Calculated properties

## GaAlNP (Pmc2_1)
DFT (PBEsol) results
Debye temperature derived from elastic moduli: 550.3 K

## Pd2Cu2In (C2/m)
r2SCAN meta-GGA results
mean atomic volume: 14.7 Å3/atom

## Fr2NaLi3P2 (Pm)
DFT (PBEsol) results
calculated band gap: 0.38 eV

## CePd2Ge2 (I4/mmm), neutral cerium vacancy, 25-atom supercell, referenced to the pure elements
DFT (PBEsol) results
defect formation enthalpy ΔHf: 4.21 eV